Calculated properties

Task: estimate the DFT-HSE06 result for Ga4Al2O9 (P-3c1, no. 165).
Answer: cell volume per atom 9.2 Å³/atom

Task: estimate the DFT-r2SCAN result for Ag16ZnGa6B8PoS32 (I-4, no. 82).
Answer: net magnetization 0.00 Bohr magnetons per atom